Calculations on a bismuth substitutional on carbon (BiC) in 3C-SiC (F-43m) (in the q = +1 charge state) with r²SCAN yield a Bi displacement from the ideal lattice site of 0.00 Å.
Calculations on Bi on Zn's site in wurtzite ZnO (P63mc) (charge +1) with r²SCAN yield a Bi displacement from the ideal lattice site of 0.00 Å.
With r²SCAN, we obtain for a bismuth substitutional on phosphorus (BiP) in zinc-blende InP (charge state q = 0) a Bi displacement from the ideal lattice site of 0.00 Å.